## gas-phase ion-pair formation e⁻ + SnMeI2 → SnI2⁻ + CH3⁺ + e⁻
ωB97M-V//ωB97X-D3(BJ) results
remark: not checked against measurements
0 K thermochemical threshold energy: 8.93 eV